Sc4HfN4 (R-3m) was studied in HSE06, where its density of states within about 0.2 eV of the Fermi level equals 0.283 states/eV per atom.
Within HSE06, the point defect Si_O (next to 2 Sn) in La2Sn2O7 pyrochlore (substitution level 1/28) is found to have a calculated widest gap near the Fermi level of 1.703 eV and a calculated gap between filled and empty levels of 1.703 eV. Measurements on undoped La2Sn2O7 (pyrochlore, Fd-3m) find a band gap of 4.3 eV.